{"compound": "Sr2AlVO6", "space_group": "Fm-3m", "method": "r2SCAN", "Debye temperature from elastic wave velocities [K]": 720.1}
{"compound": "Ba2Cu2HfSe5", "space_group": "C2/m", "method": "MACE-MPA-0 (machine-learned potential)", "Debye temperature from elastic wave velocities [K]": 210.1}
{"compound": "wolframite-type MgMoO4", "space_group": "P2/c", "method": "PBEsol", "Debye temperature from elastic wave velocities [K]": 433.6}
{"compound": "W3Ti", "space_group": "P4/mmm", "method": "PBEsol", "Debye temperature from elastic wave velocities [K]": 311.5}